Ti6Nb2PdPt3 in I4mm was studied in GAM (remark: doubtful: the cell and its end members may not have kept one structure), where its mixing energy relative to Ti₃NbPd₂ and Ti₃NbPt₂ in the P4/mmm structure equals -5.025 meV per atom.